In-Ga-O in the amorphous phase (In:Ga at. ratio 1:1), Ga atom (bonded to 4 O; 3.23 Å from the defect) at interstitial H (charge -1; as a hydroxyl; nearest metals Ga at 2.4 Å, Ga at 2.4 Å, Ga at 2.6 Å, In at 2.9 Å and In at 3.1 Å) | DFT (r2SCAN) (remark: not checked against measurements; a learned potential made the glass; it may ionize in a larger cell; metals trap two of the electrons, and in HSE06 such forms are almost never as stable as charge +1; includes a lasting rearrangement of the glass; without the cell's charged background, about 0.2 eV higher per unit of positive charge; with the core hole its sign may differ) | initial-state ΔBE(Ga 1s) vs. the Ga mean in the defect-free film 0.23 eV | initial-state gallium 1s core-electron binding energy minus that of the same atom without the defect 0.29 eV
gas-phase reaction ReCp(C2Me2)(CO)2 → ReCp(CO)2 + butyne, C2Me2: 2-butyne, butyne: 2-butyne | r2SCAN-D4//PBE0-D3(BJ) (remark: not checked against measurements) | bond dissociation enthalpy, ΔH_298 214.4 kJ mol⁻¹
bixbyite diindium trioxide, nitrogen-hydrogen pair (N_O–H_i), charge 0, C1 symmetry, local vibrational mode: the highest of 4, mainly a stretch of N-H | DFT (r2SCAN) | 1D anharmonic fundamental frequency along this mode 3172 cm-1 | anharmonic wavenumber of the first overtone 6181 cm-1 | anharmonic fundamental ν01 after H → D isotopic substitution 2346 cm-1 | hydrogen-to-deuterium ratio of anharmonic vibrational wavenumbers 1.352 | anharmonic frequency shift relative to the harmonic value -4.7 %
hexagonal gallium mononitride, nickel incorporated on the gallium sublattice, in its lowest form at each charge | DD-r2SCAN (remark: not checked against measurements) | trace of the relaxation volume tensor for q = -1, EF at the VBM 1.8 Å^3 | trace of the relaxation volume tensor for q = -1, EF at the CBM -4.2 Å^3 | slope of defect formation energy vs. (001) biaxial tensile strain, charge state -1, Fermi level at VBM -23 meV/% | strain derivative of the defect formation energy for uniaxial stress along [100] (tensile strain positive), charge state -1, EF at the VBM, minimum over defect orientations -15 meV/% | upper limit over orientations of the formation energy vs. tensile strain slope, uniaxial stress along [100], charge -1, Fermi energy at the valence band edge 6 meV/%
initially unpassivated tungsten (110) surface with oxygen adsorbed to an areal density of 28.3 atoms/nm², reaction 1/2 O2(g) → O(surface), 0.85 nm² cell | RPBE//r2SCAN+rVV10 (remark: r2SCAN+rVV10 missed its lab check; a rebuilt layer, which a real surface needn't reach) | ΔEr averaged over coverage from 0 to this value -2.90 eV | average reaction energy from 21.2 per nm² to this coverage -2.58 eV
Cl-loss channel forming AlOCl⁻ in DEA to gaseous AlOCl2 | CCSD(T)//ωB97X-D3(BJ) (remark: not checked against measurements) | thermochemical threshold Eth(0 K) 1.51 eV
diamond-cubic germanium, diffusion of interstitial fluorine, path: the lowest for long-range travel, charge -1 | DFT-PBEsol | migration barrier 0.59 eV
aqueous conversion of [Ca(NH2OH)(H2O)7]²⁺ (square antiprismatic, singlet, ligand bound by 1 O on N, protonated at amine N) to [Ca(NH2OH)(H2O)6]²⁺ (capped trigonal prismatic, singlet, ligand bound by 1 O on N, protonated at amine N), balanced by liquid water; ligand, in any protonation state: hydroxylamine | PBE0-D3(BJ)/SMD//B3LYP-D4 with no outer waters (remark: not checked against measurements) | standard free energy change ΔG° at 25 °C -5.6 kJ mol⁻¹
clean C54-TiSi2(001) slab, N atom (bonded to 3 H, and to Ti of the surface) of intact adsorbed NH3, coverage 0.64 per nm² | r2SCAN ΔSCF on r2SCAN+rVV10 geometries (remark: not checked against measurements; the thin slab distorts; the surface is metastable, as it has a lower form) | nitrogen 1s core-electron binding energy shift (ΔCEBE) from N bonded to 3 H in gaseous NH3, after addition of the work function of the surface without adsorbate -0.97 eV | initial-state (IS) shift of the N 1s core-electron binding energy from that of N attached to 3 H in gaseous NH3, corrected by adding the adsorbate-free surface's work function 2.19 eV | relaxation contribution to the N 1s chemical shift relative to N bonded to 3 H in the free NH3 molecule, after addition of the adsorbate-free substrate's work function -3.16 eV
gaseous ZrHCl, name: chlorohydridozirconium | ωB97M-V//ωB97X-D3(BJ) (remark: the singlet is spin-contaminated, so the true gap is probably about twice this) | S–T gap E_singlet − E_triplet (without ZPVE) 0.10 eV
4H-carborundum, phosphorus-oxygen pair (P_Si–O_i), 4H polytype, charge 0, spin 1/2, on the hexagonal site of Si, about Cs symmetry, nucleus: Si with 4 C at 1.88 to 1.90 Å, 2.71 Å from the atom with the most spin, mean of 2 alike | hybrid DFT (HSE06) (remark: this charge is never the stable one; the isotropic part lacks core polarization) | ²⁹Si principal hyperfine coupling constant (smallest in magnitude) -29.3 MHz | ²⁹Si A-tensor principal component of second-largest magnitude -29.4 MHz | largest-magnitude principal component of A(²⁹Si) -31.8 MHz
a free-standing (101) film of 8 cation layers cut from tetragonal (P42/nmc) Hf0.5Zr0.5O2, indexed on a 3.6 × 3.6 × 5.2 Å cell, Hf and Zr in alternate planes, in-plane lattice relaxed, with areas as cut, bare | r2SCAN+rVV10 (remark: not checked against measurements) | γ_surf (mean of both faces) 1.40 J/m² | relative energy ΔE referenced to monoclinic P21/c bulk 341.0 meV per cation | total energy of the corresponding bulk phase relative to the bulk m-phase (P21/c) 94.9 meV per cation | size of the vacuum-level shift from one face to the other 0.25 eV
tetragonal (P42/nmc) phase of ZrO2 doped with Zn on 3.12% of cation sites, with 1.56% of the O sites vacant for charge compensation, clamped to the polar phase's (111) plane at -2% biaxial strain, in its own lowest orientation, one quasi-random Zr31ZnO63 cell | r2SCAN+rVV10 (remark: not checked against measurements) | calculated electronic band gap (counting any defect levels) 4.39 eV
amorphous Al2O3 with 7.2 OH per nm², N atom (in C12H33HfN4; bonded to H, 2 C and Hf; donating an H bond to O) of reacted Hf(NEtMe)4 (turned into C12H33HfN4 (with H from the slab, on O)), coverage 0.45 per nm² | HSE06 ΔSCF on r2SCAN+rVV10 geometries (remark: its lab check passed, but had no case like this; one small patch, and a learned potential made the glass; the surface is metastable, as it has a lower form; other products may be lower) | N 1s XPS peak position on a binding-energy scale zeroed at the adsorbate-free surface's vacuum level and calibrated with one measured line 404.83 eV
TaCpN(CO) adsorbed on N-terminated ε-TaN(10-11) | rev-vdW-DF2 | shortest Ta-N distance (adsorbate Ta, surface N) 2.02 Å | nearest-neighbour distance from adsorbate Ta to surface Ta 2.91 Å | shortest C-Ta distance (adsorbate C, surface Ta) 2.21 Å | shortest O-Ta distance (adsorbate O, surface Ta) 2.06 Å | shortest N-Ta distance (adsorbate N, surface Ta) 1.96 Å | largest Ta-C bond length inside the adsorbate 2.45 Å
quartz (silicon(IV) oxide) [No. 154], aluminum-carbon pair (Al_Si–C_Si), charge 0, C1 symmetry, atom: the defect's C, with 3 O as neighbours | DFT (r2SCAN) | on-site IFC along the stiffest principal axis (rest of the lattice fixed) 84.6 eV/Å² | intermediate principal value of the onsite force-constant tensor Φii (all other atoms clamped) 63.8 eV/Å² | minimum principal value of the onsite force-constant tensor Φii (all other atoms clamped) 21.2 eV/Å²
c-elemental silicon, boron-indium pair (B_Si–In_Si), charge -1, C3v symmetry | HSE06 at r2SCAN's lattice | mean B–Si distance over 3 neighbors of the defect B atom in a 64-site cell with one k-point 2.045 Å
zinc-blende AlAs [F-43m], P on Al's site, neutral | DFT-PBEsol (remark: from a small supercell, whose images affect the defect strongly; the force constants are rough) | diagonal element of the isotropic on-site force-constant matrix of P 7.5 eV/Å²
(La, Ta) co-doped rutile TiO2 with 1 La and 1 Ta on Ti sites in 16 formula units, lowest arrangement found, stress-free, space group P1, the ideal rutile cell's axes a ≤ b | DFT-PBEsol (remark: the same calculation in r2SCAN+rVV10 missed its lab check; the rutile cell is partly reconstructed; the rutile cell can't hold a distortion that may lower it; the cell is polar, so this may be a frozen ferroelectric's response; undoped rutile TiO2 comes out much too soft) | soft phonon frequency for polarization along a 85 cm-1 | soft TO mode frequency for E ∥ b 83 cm-1 | soft phonon frequency for polarization along c 63 cm-1 | soft-mode share of the a-axis lattice permittivity 0.13 | proportion of the ionic dielectric response along b arising from the soft phonon 0.17 | fraction of the c-axis ionic permittivity due to the soft mode 0.22
aqueous half-reaction [MoO2Cl2(OH)(H2O)]⁻ + H⁺ + e⁻ ⇌ [MoOCl2(OH)2(H2O)]⁻ | ωB97M-V/C-PCM//B3LYP-D4 with no outer waters (remark: the same calculation in ωB97M-V/SMD missed its lab check) | E⁰ vs. standard hydrogen electrode 0.46 V
process NbF4Cl(g) + e⁻ → NbF3Cl(g) + F⁺(g) + 2e⁻ | ωB97M-V//ωB97X-D3(BJ) (remark: not checked against measurements) | thermochemical threshold Eth(0 K) 22.46 eV
gas-phase ion-pair formation e⁻ + AlBr3(SMe2) → AlBr2(SMe2)⁺ + Br⁻ + e⁻ | ωB97M-V//ωB97X-D3(BJ) (remark: not checked against measurements) | thermochemical threshold Eth(0 K) 7.14 eV
ClF3 adsorption complex on O-terminated TiN(111), with the O overlayer continuing the N sublattice at 1 ML and one third of its atoms bonded to H, coverage 1.08 per nm², reacted: split into Cl (on Ti), 2 × F (on Ti) and HF (with H from the surface, unbound), 3 Cl-F bonds opened | rev-vdW-DF2 (remark: not checked against measurements; an idealized termination) | reactive adsorption energy from the gas (negative if exothermic) -9.45 eV
otherwise H-terminated Si0.5Ge0.5(001)-(2×1), coherently strained to Si (−2.0% strain), reaction Cl* + H* → HCl(g) (recombinative desorption) at the two atoms of one dimer (Si-Cl and Ge-H), 2.36 nm² cell | r2SCAN+rVV10 (remark: one random arrangement of the alloy) | zero-point correction to ΔE_rxn, to the separated products -0.07 eV